Crystal & System & Theory & Remark & Dissociation energy D_0 [eV] \\
\hline
gas-phase dissociation SnH2(NMe2)⁺ → SnH2⁺ (as loosely held pieces) + NMe2 & - & ωB97M-V//ωB97X-D3(BJ) & not checked against measurements & 2.62 \\
cleavage of free SnH(CF3)⁺ into Sn(CF3) and H with the charge retained on the H fragment & - & ωB97M-V//ωB97X-D3(BJ) & not checked against measurements & 7.06 \\
the gas-phase dissociation SiClI2⁻ → SiI2⁻ + Cl & - & ωB97M-V//ωB97X-D3(BJ) & not checked against measurements & 4.43 \\
SeI⁺ → Se⁺ + I in the gas phase & - & ωB97M-V//ωB97X-D3(BJ) & not checked against measurements & 2.74 \\
gas-phase dissociation GaCl2(NMe3)⁺ → GaCl2⁺ + NMe3 & - & ωB97M-V//ωB97X-D3(BJ) & not checked against measurements & 3.03 \\
gas-phase dissociation ZrF3(NMe2)⁻ → ZrF3⁻ + NMe2 & - & ωB97M-V//ωB97X-D3(BJ) & not checked against measurements & 3.07 \\
gas-phase dissociation SiBr(NMe2)3⁻ → Si(NMe2)3 + Br⁻ & - & ωB97M-V//ωB97X-D3(BJ) & not checked against measurements; the ion is at best metastable; a dipole-bound anion wouldn't show in this basis & 0.47 \\
the gas-phase dissociation TaHF3⁺ → TaF3 + H⁺ & - & ωB97M-V//ωB97X-D3(BJ) & not checked against measurements & 8.33 \\
the gas-phase dissociation SiHBr2⁻ → SiBr2 + H⁻ & - & ωB97M-V//ωB97X-D3(BJ) & not checked against measurements & 3.77 \\
the gas-phase dissociation LaHCl2⁻ → LaHCl + Cl⁻ & - & ωB97M-V//ωB97X-D3(BJ) & not checked against measurements & 2.98 \\
the gas-phase dissociation ReOCl2⁺ → ReCl2⁺ + O & - & ωB97M-V//ωB97X-D3(BJ) & not checked against measurements; a ground state's spin is unsure & 6.14 \\
gas-phase dissociation Mo(CO)3(CNMe)⁺ → Mo(CO)3 + CNMe⁺ & CNMe: methyl isocyanide & ωB97M-V//ωB97X-D3(BJ) & not checked against measurements; far from the other functionals & 6.21 \\
gas-phase dissociation ZrCl3(OtBu)⁻ → ZrCl2(OtBu) + Cl⁻ & - & ωB97M-V//ωB97X-D3(BJ) & not checked against measurements & 2.44 \\
gas-phase dissociation GaMe(OSiH3)⁺ → Ga(OSiH3)⁺ + CH3 & - & ωB97M-V//ωB97X-D3(BJ) & not checked against measurements & 3.83 \\
gas-phase dissociation Zr(tBu)Cl3⁻ → Zr(tBu)Cl2 + Cl⁻ & - & ωB97M-V//ωB97X-D3(BJ) & not checked against measurements & 2.70 \\
gas-phase dissociation SrMe2⁻ → SrMe⁻ + CH3 & - & ωB97M-V//ωB97X-D3(BJ) & not checked against measurements & 1.78 \\
gas-phase dissociation BMe2(NHMe)⁺ → BMe(NHMe) + CH3⁺ & - & ωB97M-V//ωB97X-D3(BJ) & not checked against measurements & 5.23 \\
gas-phase dissociation Si(nBu)F3⁺ → SiF3 + nBu⁺ (rearranged) & - & ωB97M-V//ωB97X-D3(BJ) & not checked against measurements & 0.97 \\
gas-phase dissociation GeF4(thf)⁺ (in loosely held pieces) → GeF3(thf) + F⁺ & thf: tetrahydrofuran & ωB97M-V//ωB97X-D3(BJ) & not checked against measurements & 13.02 \\
the gas-phase dissociation Si(allyl)H3⁺ → SiH3 + allyl⁺ & - & ωB97M-V//ωB97X-D3(BJ) & not checked against measurements & 2.33 \\
gas-phase dissociation Rh(OMe)3⁺ → Rh(OMe)2 + OCH3⁺ (rearranged) & - & ωB97M-V//ωB97X-D3(BJ) & not checked against measurements & 1.01 \\
the gas-phase dissociation HfBr4⁺ → HfBr3 + Br⁺ & - & ωB97M-V//ωB97X-D3(BJ) & not checked against measurements & 5.68 \\
the gas-phase dissociation MoFCl4⁺ → MoCl4⁺ + F & - & ωB97M-V//ωB97X-D3(BJ) & not checked against measurements & 2.63 \\
RuO2I2⁻(g) → RuO2I(g) + I⁻(g) & - & ωB97M-V//ωB97X-D3(BJ) & not checked against measurements & 1.95 \\
gas-phase dissociation PtMe3(OH)⁺ (rearranged) → PtMe3 + OH⁺ & - & ωB97M-V//ωB97X-D3(BJ) & not checked against measurements & 8.30 \\
cleavage of free WOS⁺ into WO and S with the charge retained on the S fragment & - & ωB97M-V//ωB97X-D3(BJ) & not checked against measurements; a ground state's spin is unsure & 6.62 \\
the gas-phase dissociation C2H3F⁺ → CH2=CF + H⁺ & parent molecule: fluoroethylene & ωB97M-V//ωB97X-D3(BJ) & not checked against measurements & 8.17 \\
the gas-phase dissociation InHI2⁻ → InI2 + H⁻ & - & ωB97M-V//ωB97X-D3(BJ) & not checked against measurements & 3.82 \\
the gas-phase dissociation MoCl3(PMe3)2⁻ → MoCl3(PMe3)⁻ + PMe3 & - & ωB97M-V//ωB97X-D3(BJ) & not checked against measurements & 1.00 \\
gas-phase dissociation GaH2Et⁻ → GaHEt⁻ + H & - & ωB97M-V//ωB97X-D3(BJ) & not checked against measurements & 2.42 \\
SiCl3(OCH2CF3)⁺ → SiCl3⁺ + OCH2CF3 (gas phase) & - & ωB97M-V//ωB97X-D3(BJ) & not checked against measurements & 1.83 \\
breakup of the free negative ion MnBr(CO)5⁻ into Mn(CO)5⁻ and Br fragments & - & ωB97M-V//ωB97X-D3(BJ) & not checked against measurements; far from the other functionals; the double hybrid and the other functionals disagree & 1.93 \\